## beta-Ga2O3 (C2/m) containing 1.6×10²¹ cerium atoms per cubic centimeter in place of 4.17% of its gallium atoms, periodically repeated neutral dopants, site with 6 O neighbors and point symmetry m, r2SCAN lattice constants of the pristine host, no SOC
LAK on r²SCAN geometries results
remark: the same calculation in HSE06 missed its lab check; dopant states pin the Fermi level, so the carrier count is an estimate
a-axis optical effective mass of the pure host with the Fermi level rigidly shifted to give the same electron density: 0.325 m₀
optical (conductivity) effective mass of electrons in the b direction (undoped host, RBA, same carrier density): 0.324 m₀
electron optical effective mass perpendicular to both a and b from the rigid bands of the pristine host at equal carrier density: 0.313 m₀